First-principles data

r2SCAN meta-GGA gives Li2EuGeS4 [I-42m] an E_f of -1.4 eV/atom.
r²SCAN+D4 predicts that Li2BiSBr3 [P3m1] has an E_f of -1.2 eV/atom.
r2SCAN meta-GGA predicts that Li2AgH2 [I4/mmm] has an E_f of -0.2 eV/atom.
r²SCAN+rVV10 gives BaMg2Ge2 [I4/mmm] an E_f of -0.6 eV/atom.
r2SCAN meta-GGA gives LaScSi [I4/mmm] an E_f of -0.7 eV/atom.
r2SCAN meta-GGA gives Pt2SiP [Pmn21] an E_f of -0.5 eV/atom.
DFT (PBE) predicts that LiMgGa [P-62m] has an E_f of -0.2 eV/atom.
r2SCAN meta-GGA gives AcNiPb [P-6m2] an E_f of -0.4 eV/atom.
r²SCAN+rVV10 predicts that RbHgCl [P4/nmm] has an E_f of -1.4 eV/atom.
r²SCAN+rVV10 predicts that YAg2ScF12 [P-1] has an E_f of -2.8 eV/atom.
r²SCAN+rVV10 gives KH4ClF4 [I41/a] an E_f of -1.8 eV/atom.
r²SCAN+rVV10 gives SrTh2N2F4 [I4/mmm] an E_f of -3.5 eV/atom.